Computed values

## Al2CaTe4 in I422
PBEsol results
remark: without LO-TO splitting
highest-frequency Γ mode without LO–TO splitting: 341 cm-1